Computed values

Task: estimate the HSE06 result for Ba6P2NCl3 [C2/m, No. 12].
Answer: calculated energy gap 1.8 eV